CdZn5S3Te3 (P3m1), neutral Zn vacancy (site 5 of 5), 36-atom cell; LDA; calculated HOMO-LUMO gap: 0.000 eV
Zn3Pb5O8 (P4mm), Ga substituting for Pb (site 1 of 5), 1 in 10; PBE+D3(BJ); calculated HOMO-LUMO gap: 0.000 eV; calculated largest energy gap near the Fermi level: 0.232 eV